Computed values

r2SCAN predicts that Sr2Ni4SnSb3 (P-4m2, tetragonal) has a density of states at the Fermi level of 0.54 per eV per atom.

r2SCAN gives Mg3Ru3Ge2Si (P-62m, hexagonal) a density of states at the Fermi level of 0.40 per eV per atom.

r2SCAN predicts that La2Pt3SnSi4 (P-4m2, tetragonal) has a density of states at the Fermi level of 0.25 per eV per atom.

r2SCAN gives HfZr2Rh5 (Pbam, orthorhombic) a density of states at the Fermi level of 0.39 per eV per atom.

r2SCAN predicts that Mg3NbFe8 (R3m, rhombohedral) has a density of states at the Fermi level of 0.65 per eV per atom.

r2SCAN predicts that CaLa4Mg5 (P4/mmm) has a density of states at the Fermi level of 0.81 per eV per atom.

r2SCAN gives CaNi4Sn2 (I4/mcm, tetragonal) a density of states at the Fermi level of 0.57 per eV per atom.

r2SCAN predicts that Ca2AgZn6 (Fm-3m, cubic) has a density of states at the Fermi level of 0.52 per eV per atom.

r2SCAN gives Nb3WB4 (Pm, monoclinic) a density of states at the Fermi level of 0.27 per eV per atom.

r2SCAN predicts that Ni2Pt3Zn4 (C2/m, monoclinic) has a density of states at the Fermi level of 0.42 per eV per atom.

r2SCAN gives LaYGaSn (Amm2) a density of states at the Fermi level of 0.41 per eV per atom.

r2SCAN+rVV10 predicts that PaHf2Se6 (C2/m, monoclinic) has a density of states at the Fermi level of 0.31 per eV per atom.